First-principles data

## NbSiO4 in I41/amd, interstitial K
DFT (r2SCAN) results
insertion voltage V_ins (one K atom added): -4.94 V
volume occupied by a single inserted K atom: 27.6 Å3
net cell magnetic moment change ΔM for one added K atom: 1 μ_B